Relaxed structures from a DFT study of Cd on Ga's site at the As core of the 30° Shockley partial in GaAs (F-43m)

They can include metastable forms and reference structures, such as a clean host or a free molecule. Learned potentials proposed many of the starting structures, and made any amorphous part.

The defect in the dipole's cell (As288CdGa287, charge -3), relaxed in r2SCAN:
576
Lattice="21.4436 -19.6645 0.9696 20.3312 19.6645 -0.8532 0 0 16.0337" pbc="T T T"
As 12.51 9.429 -0.359
Ga 28.73 10.233 -0.286
As 17.192 6.124 -0.184
As 24.155 6.124 -0.152
Ga 19.508 6.935 -0.151
Ga 26.46 6.942 -0.205
As 19.489 9.39 -0.162
As 26.432 9.391 -0.208
Ga 14.834 10.226 -0.232
Ga 21.804 10.205 -0.155
As 14.86 12.686 -0.204
Ga 17.248 3.667 -0.119
Ga 24.22 3.672 -0.099
As 21.808 12.658 -0.117
Ga 17.189 13.49 -0.13
Ga 24.12 13.478 -0.143
As 24.139 15.925 -0.062
Ga 15.198 0.403 0.042
As 17.246 15.944 -0.043
Ga 19.575 16.775 -0.014
As 12.954 -0.465 0.128
Ga 26.86 -2.857 0.237
Ga 12.99 -2.919 0.27
As 29.294 -6.929 0.404
As 31.642 -3.581 0.395
Ga 10.74 -6.297 0.453
Ga 31.624 -6.065 0.496
As 10.758 -3.895 0.466
As 8.4 -7.003 0.601
Ga 6.111 -2.91 0.75
Ga 33.999 -2.805 0.862
As 6.147 -0.458 0.959
Ga 3.912 0.42 0.997
As 41.188 -0.426 1.103
Ga 38.912 0.411 1.162
As 4.189 2.87 1.236
As 34.16 -0.362 1.28
Ga 6.566 3.634 1.287
As 6.655 6.114 1.384
Ga 34.489 3.749 1.506
As 34.53 6.189 1.535
Ga 8.997 6.955 1.551
Ga 11.328 10.255 1.618
As 32.189 2.997 1.674
As 13.685 6.113 1.715
Ga 29.911 6.999 1.67
As 29.899 9.433 1.692
As 9.595 -0.629 1.827
As 11.518 2.731 1.803
Ga 13.769 3.641 1.844
Ga 27.679 3.681 1.849
As 27.624 6.136 1.79
Ga 16.003 6.933 1.805
As 16.001 9.396 1.785
As 22.967 9.39 1.844
Ga 18.323 10.208 1.84
Ga 25.277 10.21 1.806
As 25.274 12.656 1.841
As 18.444 2.854 1.908
As 25.384 2.856 1.91
Ga 20.748 3.669 1.917
As 20.684 6.123 1.861
Ga 22.993 6.939 1.853
As 18.338 12.665 1.877
Ga 20.658 13.484 1.897
As 23.221 -0.422 2.05
As 30.04 -0.406 1.954
Ga 25.518 0.404 2.01
As 20.7 15.937 1.981
Ga 23.017 16.772 1.967
As 16.326 -0.427 2.075
Ga 11.814 0.345 2.129
Ga 18.602 0.404 2.051
As 18.721 -16.79 2.212
Ga 21.037 -15.962 2.184
As 21.048 -3.689 2.189
Ga 16.423 -2.878 2.199
Ga 23.358 -2.874 2.192
As 21.11 -13.506 2.255
Ga 16.504 -12.672 2.311
Ga 23.437 -12.694 2.269
As 16.509 -10.224 2.332
As 23.457 -10.234 2.293
Ga 18.818 -9.409 2.289
Ga 25.786 -9.425 2.344
As 18.796 -6.958 2.27
As 25.772 -6.963 2.312
Ga 14.174 -6.169 2.33
Ga 21.107 -6.143 2.257
As 14.141 -3.723 2.277
As 28.051 -3.675 2.286
Ga 30.372 -2.819 2.322
Ga 11.894 -9.465 2.444
Ga 28.095 -6.133 2.382
Ga 9.589 -3.019 2.428
Ga 32.168 0.658 2.376
As 30.441 -10.232 2.504
As 11.892 -7.042 2.451
As 32.793 -6.929 2.538
Ga 7.251 -6.187 2.629
As 7.266 -3.754 2.7
Ga 35.134 -6.148 2.759
As 35.187 -3.69 2.846
Ga 37.543 -2.89 2.942
Ga 7.503 0.35 2.904
As 2.776 -0.431 2.975
Ga 0.513 0.416 3.035
As 37.779 -0.437 3.154
Ga 35.501 0.366 3.25
As 7.826 2.795 3.282
As 35.612 2.855 3.462
As 10.169 6.051 3.585
Ga 33.383 6.997 3.562
As 12.494 9.399 3.648
Ga 10.226 3.543 3.663
Ga 31.084 3.853 3.689
As 31.053 6.266 3.679
Ga 12.49 6.915 3.694
Ga 28.742 10.232 3.719
As 28.842 2.865 3.841
As 17.198 6.125 3.824
Ga 26.466 6.953 3.8
As 19.494 9.393 3.846
As 26.437 9.4 3.799
Ga 14.823 10.214 3.776
As 14.846 12.68 3.807
As 14.982 2.845 3.871
As 21.921 2.852 3.934
Ga 17.278 3.669 3.907
Ga 24.219 3.672 3.909
As 24.161 6.126 3.855
Ga 19.512 6.938 3.858
Ga 21.81 10.212 3.853
As 21.819 12.665 3.888
Ga 17.178 13.485 3.885
Ga 24.133 13.491 3.861
As 24.174 15.939 3.933
Ga 22.057 0.4 4.045
Ga 28.912 0.384 3.979
As 17.231 15.941 3.979
Ga 19.561 16.772 4.003
As 19.765 -0.419 4.068
As 26.628 -0.42 4.058
Ga 15.144 0.392 4.055
As 22.165 -16.788 4.187
Ga 17.576 -15.966 4.235
Ga 24.501 -15.965 4.21
As 17.581 -3.692 4.214
As 24.534 -3.695 4.221
Ga 19.878 -2.871 4.183
As 12.886 -0.474 4.164
As 17.643 -13.508 4.299
As 24.591 -13.506 4.277
Ga 19.957 -12.689 4.268
Ga 26.942 -12.72 4.346
As 19.972 -10.231 4.292
Ga 15.353 -9.409 4.347
Ga 22.29 -9.418 4.293
As 15.332 -6.965 4.335
As 22.271 -6.961 4.271
Ga 17.633 -6.142 4.275
Ga 24.592 -6.15 4.299
Ga 12.971 -2.917 4.277
Ga 26.849 -2.864 4.255
As 13.052 -10.235 4.439
As 26.959 -10.243 4.363
As 29.295 -6.923 4.418
Ga 10.721 -6.203 4.443
As 10.701 -3.779 4.449
As 31.657 -3.581 4.402
Ga 29.285 -9.397 4.476
Ga 31.629 -6.066 4.504
As 8.406 -6.996 4.607
Ga 6.152 -2.867 4.737
Ga 34.037 -2.845 4.857
As 6.274 -0.419 4.908
Ga 4.005 0.404 4.949
Ga 32.252 0.653 4.86
As 41.14 -0.428 5.143
Ga 38.859 0.41 5.212
As 4.248 2.861 5.215
As 34.371 -0.431 5.279
Ga 6.64 3.607 5.298
As 6.661 6.093 5.386
Ga 34.508 3.755 5.485
As 34.537 6.194 5.544
As 32.225 2.978 5.637
Ga 9.003 6.901 5.558
Ga 11.328 10.244 5.625
As 9.446 -0.581 5.694
As 11.431 2.773 5.745
As 13.689 6.114 5.731
Ga 29.906 7.016 5.71
As 29.896 9.449 5.716
Ga 13.735 3.646 5.822
Ga 27.672 3.69 5.828
As 27.621 6.144 5.799
Ga 16.011 6.933 5.812
As 16.001 9.394 5.791
Ga 18.325 10.206 5.847
Ga 25.279 10.215 5.814
As 25.277 12.661 5.848
As 30.24 -0.349 5.948
As 18.456 2.853 5.929
As 25.379 2.859 5.919
Ga 20.757 3.67 5.933
As 20.687 6.124 5.87
Ga 22.996 6.941 5.859
As 22.969 9.393 5.852
As 18.345 12.663 5.882
Ga 20.666 13.486 5.901
Ga 25.482 0.405 6.047
As 20.719 15.939 5.981
Ga 23.041 16.778 5.96
As 16.304 -0.424 6.08
As 23.196 -0.424 6.075
Ga 11.619 0.32 6.124
Ga 18.59 0.401 6.056
As 18.707 -16.791 6.228
Ga 21.026 -15.963 6.2
As 21.043 -3.69 6.203
Ga 16.407 -2.874 6.209
Ga 23.351 -2.875 6.204
As 21.107 -13.505 6.266
Ga 16.509 -12.667 6.318
Ga 23.435 -12.688 6.279
As 16.509 -10.22 6.343
As 23.457 -10.228 6.302
Ga 18.817 -9.406 6.3
As 18.792 -6.955 6.284
As 25.78 -6.956 6.318
Ga 14.164 -6.154 6.343
Ga 21.103 -6.142 6.268
As 14.122 -3.711 6.291
As 28.074 -3.654 6.293
Ga 30.4 -2.782 6.321
Ga 25.788 -9.421 6.35
As 11.868 -6.993 6.445
Ga 28.105 -6.117 6.392
As 30.452 -10.273 6.493
Ga 11.882 -9.426 6.451
As 32.788 -6.938 6.548
Ga 9.549 -2.864 6.457
Ga 7.249 -6.166 6.63
As 7.263 -3.736 6.704
Ga 35.128 -6.152 6.778
As 35.171 -3.691 6.881
As 2.838 -0.423 6.943
Ga 37.523 -2.882 6.963
Ga 7.614 0.321 6.996
Ga 0.567 0.414 7.017
As 37.696 -0.422 7.21
Ga 35.406 0.443 7.338
As 7.813 2.794 7.334
As 35.593 2.901 7.481
As 10.169 6.066 7.609
Ga 33.375 7 7.568
Ga 10.182 3.571 7.656
Ga 31.085 3.735 7.675
As 31.072 6.186 7.677
Ga 12.493 6.92 7.709
As 12.497 9.401 7.658
Ga 28.733 10.256 7.727
As 28.814 2.889 7.839
As 17.195 6.126 7.835
Ga 26.462 6.951 7.811
As 26.437 9.402 7.808
Ga 14.828 10.209 7.785
As 14.855 12.673 7.813
Ga 28.998 0.445 7.912
As 14.944 2.846 7.861
As 21.927 2.851 7.947
Ga 17.253 3.669 7.904
Ga 24.225 3.676 7.92
As 24.158 6.128 7.866
Ga 19.512 6.937 7.867
As 19.492 9.393 7.855
Ga 21.809 10.212 7.861
As 21.818 12.666 7.897
Ga 17.187 13.484 7.888
Ga 24.132 13.494 7.867
As 24.17 15.943 7.943
As 26.699 -0.405 8.033
As 17.25 15.939 7.974
Ga 19.583 16.772 8.003
As 12.837 -0.435 8.148
As 19.735 -0.421 8.086
Ga 15.107 0.393 8.057
Ga 22.03 0.397 8.064
As 22.195 -16.788 8.179
Ga 17.572 -15.961 8.249
Ga 24.539 -15.97 8.192
As 17.565 -3.69 8.226
As 24.544 -3.687 8.226
Ga 19.865 -2.872 8.194
As 17.642 -13.504 8.309
As 24.599 -13.509 8.277
Ga 19.957 -12.686 8.277
Ga 26.946 -12.721 8.348
As 19.974 -10.229 8.3
Ga 22.292 -9.413 8.301
As 15.319 -6.964 8.345
As 22.276 -6.957 8.278
Ga 17.622 -6.14 8.286
Ga 24.597 -6.145 8.303
Ga 12.939 -2.88 8.282
Ga 26.859 -2.852 8.255
As 13.034 -10.219 8.447
As 26.96 -10.247 8.364
Ga 15.344 -9.41 8.356
As 29.296 -6.942 8.42
As 31.642 -3.587 8.412
Ga 29.293 -9.423 8.471
Ga 10.709 -6.162 8.452
Ga 31.623 -6.072 8.513
As 10.671 -3.739 8.454
As 8.401 -6.978 8.611
Ga 6.148 -2.87 8.745
Ga 33.998 -2.81 8.88
As 6.263 -0.416 8.933
Ga 3.999 0.411 8.959
As 41.202 -0.43 9.131
Ga 38.923 0.408 9.186
As 4.241 2.868 9.225
As 34.158 -0.366 9.3
Ga 6.623 3.643 9.314
As 6.654 6.119 9.4
Ga 34.488 3.749 9.523
As 34.53 6.19 9.551
Ga 9.001 6.909 9.585
Ga 11.33 10.246 9.638
As 11.416 2.786 9.715
As 32.188 2.998 9.691
As 13.686 6.117 9.745
Ga 29.912 7.012 9.686
As 29.894 9.449 9.707
As 9.433 -0.557 9.814
Ga 13.723 3.649 9.826
As 27.626 6.143 9.806
Ga 16.009 6.933 9.825
As 16.001 9.395 9.803
Ga 25.276 10.213 9.822
As 18.443 2.851 9.924
As 25.387 2.86 9.929
Ga 20.748 3.666 9.935
Ga 27.682 3.687 9.867
As 20.682 6.12 9.879
Ga 22.992 6.939 9.87
As 22.966 9.391 9.861
Ga 18.324 10.209 9.856
As 18.344 12.667 9.893
As 25.272 12.659 9.855
Ga 20.666 13.488 9.911
As 30.041 -0.406 9.969
Ga 25.52 0.407 10.027
As 20.719 15.943 9.996
Ga 23.043 16.779 9.972
As 16.249 -0.419 10.103
As 23.224 -0.422 10.066
Ga 11.611 0.34 10.142
Ga 18.549 0.398 10.072
As 18.723 -16.792 10.224
Ga 21.038 -15.964 10.19
As 21.048 -3.69 10.206
Ga 16.387 -2.868 10.22
Ga 23.357 -2.874 10.209
As 21.113 -13.507 10.269
Ga 16.504 -12.67 10.327
Ga 23.44 -12.691 10.282
As 16.509 -10.223 10.347
As 23.457 -10.232 10.307
Ga 18.818 -9.408 10.306
As 18.795 -6.957 10.286
As 25.773 -6.963 10.323
Ga 21.106 -6.143 10.274
As 14.097 -3.701 10.292
As 28.051 -3.675 10.299
Ga 30.372 -2.819 10.337
Ga 25.785 -9.425 10.354
Ga 14.15 -6.144 10.351
Ga 28.095 -6.132 10.392
Ga 32.167 0.657 10.392
As 30.453 -10.267 10.506
Ga 11.87 -9.395 10.463
As 11.842 -6.949 10.47
Ga 9.532 -2.852 10.48
As 32.793 -6.937 10.554
Ga 7.245 -6.177 10.638
As 7.261 -3.749 10.708
Ga 35.134 -6.154 10.776
As 35.189 -3.694 10.862
Ga 37.546 -2.894 10.958
As 2.858 -0.422 10.973
Ga 0.571 0.41 11.045
Ga 7.564 0.383 10.975
As 37.781 -0.44 11.172
Ga 35.503 0.365 11.266
As 7.783 2.831 11.346
As 35.616 2.853 11.475
As 10.162 6.061 11.631
Ga 33.379 7.006 11.567
Ga 10.182 3.555 11.651
Ga 31.084 3.855 11.705
As 31.052 6.269 11.693
Ga 12.485 6.916 11.726
As 12.494 9.4 11.67
Ga 28.741 10.236 11.737
As 17.19 6.119 11.845
Ga 26.466 6.955 11.817
As 26.436 9.403 11.815
Ga 14.824 10.214 11.796
As 14.848 12.681 11.824
As 14.949 2.843 11.858
As 28.844 2.865 11.857
Ga 17.256 3.66 11.905
Ga 24.219 3.672 11.926
As 24.161 6.126 11.872
Ga 19.506 6.934 11.876
As 19.491 9.39 11.862
Ga 21.807 10.209 11.869
As 21.817 12.663 11.905
Ga 17.181 13.486 11.901
Ga 24.132 13.487 11.878
Ga 28.914 0.384 11.994
As 21.92 2.851 11.951
As 17.237 15.943 11.994
As 24.171 15.939 11.957
Ga 19.57 16.773 12.015
As 19.758 -0.421 12.07
As 26.631 -0.42 12.072
Ga 15.049 0.392 12.099
Ga 22.051 0.399 12.054
As 22.175 -16.789 12.184
Ga 17.579 -15.968 12.248
Ga 24.506 -15.966 12.188
As 17.573 -3.691 12.22
As 24.536 -3.697 12.235
Ga 19.872 -2.872 12.195
As 12.752 -0.46 12.203
As 17.646 -13.51 12.313
As 24.595 -13.506 12.286
Ga 19.96 -12.69 12.281
As 19.975 -10.233 12.306
Ga 22.293 -9.419 12.309
As 15.327 -6.963 12.34
As 22.274 -6.963 12.286
Ga 24.594 -6.152 12.313
Ga 17.63 -6.141 12.287
Ga 12.937 -2.892 12.304
Ga 26.85 -2.865 12.269
Ga 26.939 -12.703 12.363
As 13.046 -10.222 12.433
As 26.958 -10.232 12.371
Ga 15.352 -9.406 12.358
As 29.297 -6.923 12.421
As 31.658 -3.58 12.415
Ga 29.288 -9.397 12.474
Ga 10.679 -6.122 12.497
Ga 31.63 -6.064 12.517
As 10.633 -3.667 12.517
As 8.392 -6.989 12.624
Ga 6.159 -2.91 12.751
Ga 34.038 -2.844 12.872
As 6.332 -0.458 12.927
Ga 32.25 0.654 12.875
Ga 4.048 0.411 12.984
As 41.163 -0.426 13.145
Ga 38.875 0.41 13.219
As 4.204 2.873 13.212
As 34.369 -0.43 13.294
Ga 6.552 3.669 13.31
As 6.656 6.139 13.405
Ga 34.511 3.754 13.495
As 34.538 6.193 13.547
Ga 9.002 6.957 13.596
Ga 11.329 10.26 13.644
As 11.419 2.756 13.683
As 32.227 2.979 13.653
Ga 29.906 7.012 13.726
As 29.895 9.444 13.73
Ga 13.705 3.617 13.812
Ga 27.671 3.687 13.844
As 13.67 6.099 13.76
As 27.62 6.142 13.815
Ga 15.993 6.922 13.831
As 15.997 9.389 13.81
Ga 25.274 10.205 13.833
As 18.443 2.852 13.933
As 25.378 2.857 13.935
Ga 20.747 3.667 13.945
As 20.683 6.12 13.886
Ga 22.993 6.936 13.875
As 22.964 9.387 13.869
Ga 18.321 10.202 13.863
As 18.343 12.66 13.899
As 25.265 12.65 13.871
Ga 20.664 13.484 13.918
As 30.24 -0.348 13.964
As 20.715 15.939 14
Ga 23.035 16.777 13.982
As 16.31 -0.427 14.072
As 23.198 -0.426 14.083
Ga 18.593 0.401 14.056
Ga 25.483 0.403 14.059
As 18.715 -16.79 14.239
Ga 21.036 -15.965 14.206
As 21.045 -3.692 14.213
Ga 16.411 -2.877 14.219
Ga 23.353 -2.877 14.217
As 21.11 -13.507 14.279
Ga 16.511 -12.669 14.329
Ga 23.438 -12.691 14.293
As 23.46 -10.231 14.317
Ga 18.82 -9.409 14.313
As 18.795 -6.958 14.293
As 25.781 -6.955 14.334
Ga 21.105 -6.144 14.281
As 14.127 -3.721 14.287
As 28.075 -3.656 14.306
Ga 30.401 -2.782 14.336
Ga 11.621 0.379 14.253
As 16.511 -10.222 14.352
Ga 25.79 -9.419 14.367
As 11.873 -7.009 14.439
Ga 14.169 -6.164 14.353
Ga 28.107 -6.12 14.403
As 30.445 -10.232 14.498
Ga 11.884 -9.441 14.45
As 32.791 -6.926 14.563
Ga 9.534 -2.978 14.639
Ga 7.239 -6.199 14.656
As 7.232 -3.767 14.746
Ga 35.131 -6.145 14.794
As 35.174 -3.686 14.896
Ga 37.525 -2.878 14.976
As 2.847 -0.422 14.963
Ga 0.57 0.414 15.029
Ga 7.287 0.393 15.034
As 37.697 -0.417 15.215
As 9.509 -0.597 15.3
Ga 35.406 0.447 15.349
As 7.625 2.792 15.301
As 35.596 2.905 15.495
As 10.156 6.175 15.623
Ga 33.381 6.983 15.574
Ga 31.085 3.731 15.691
As 31.073 6.18 15.692
Ga 12.47 6.954 15.723
Cd 10.11 3.556 15.756
Ga 28.996 0.442 15.929
As 14.942 2.844 15.872
As 28.813 2.886 15.856
As 26.697 -0.409 16.049
As 21.921 2.849 15.961
As 19.749 -0.421 16.086
Ga 22.039 0.397 16.072
As 22.182 -16.788 16.199
Ga 24.52 -15.971 16.214
As 17.577 -3.696 16.231
As 24.543 -3.689 16.242
Ga 19.875 -2.873 16.205
Ga 17.578 -15.96 16.263
As 17.642 -13.503 16.324
As 24.595 -13.51 16.296
Ga 19.958 -12.687 16.292
As 19.975 -10.23 16.315
Ga 22.294 -9.416 16.318
As 22.277 -6.959 16.294
Ga 17.631 -6.146 16.296
Ga 24.598 -6.146 16.321
Ga 26.939 -12.71 16.373
As 13.043 -10.242 16.444
As 26.959 -10.238 16.387
Ga 15.35 -9.42 16.367
As 15.33 -6.975 16.351
Ga 29.29 -9.407 16.49
